DFT results

formula; symmetry; case; method; remark; result
Ga2 O11 Si3 Sn1; #1; -; rVV10; -; average volume per atom 13.9 A^3/atom
ordered ZrPtSe₃.₅Te₀.₅; #156; +0.5% [11̄00] uniaxial strain; HSE06+D3(BJ); -; calculated band gap 0.00 eV
Al1 As1 N2 Zr4; #187; -; MS-B86bl; -; electronic density of states near the Fermi level (within about 0.2 eV) 0.329 states/eV per atom
S1 Se7 Sn1 Zr3; #156; -; revPBE0; -; calculated smallest valence-to-conduction band gap at the same k-point 2.446 eV
PtTeO4; I-4; -; DFT-PBEsol; -; min. optical phonon freq. at Γ (imag. as negative) 134.3 cm-1
Sn3NO4F3; R3; at 10 GPa; DFT-r2SCAN; without LO-TO splitting; highest phonon wavenumber at q = 0 (without LO–TO splitting) 1380 cm-1
ordered In₀.₅Ga₀.₂₅Al₀.₂₅P; #115; -; DFT-PBEsol; -; ΘD (elastic) 361.7 K
S2 Se4 Sn3; #164; -; r2SCAN+D3(BJ); -; average volume per atom 25.2 A^3/atom